DFT results

CsAuS2 [C2/c] by r²SCANh → calculated band gap E_g 2.46 eV
NaAgTe [P-6m2] by r2SCAN meta-GGA → calculated band gap E_g 0.35 eV
K6MnTe4 [P63mc] by r²SCAN+rVV10 → calculated band gap E_g 1.99 eV
RbAuTe2 [P4/mbm] by HSE06 hybrid DFT → calculated band gap E_g 1.35 eV
Sr2AuTaO6 [I4/m] by r2SCAN meta-GGA → calculated band gap E_g 0.94 eV
Eu6In2HCl [Fm-3m] by r2SCAN meta-GGA → calculated band gap E_g 0.00 eV
Pd5ZnP [P4/mmm] by r2SCAN meta-GGA → calculated band gap E_g 0.00 eV
TaVO4 [I41md] by r²SCAN+U → calculated band gap E_g 1.26 eV
MgP4 [C2/c] by HSE06 hybrid DFT → calculated band gap E_g 1.63 eV
Rb2YBiS4 [R-3m] by DD-r²SCANH with spin-orbit coupling → calculated band gap E_g 2.12 eV
beryllium carbonate (BeCO3) [Cc] by HSE06 hybrid DFT → calculated band gap E_g 7.12 eV
cubic double perovskite Ba2CaMoO6 by HSE06 hybrid DFT → calculated band gap E_g 3.48 eV
BiB2O3F3 [R3] by HSE06 hybrid DFT → calculated band gap E_g 6.80 eV
TlInCl2 [R-3m] by DD-RSH-CAM with spin-orbit coupling → calculated band gap E_g 2.77 eV
LaRu2Al2B [P4/mmm] by DFT (PBE) → calculated band gap E_g 0.00 eV
ZnCoSe2 [P3m1] by r2SCAN meta-GGA → calculated band gap E_g 1.25 eV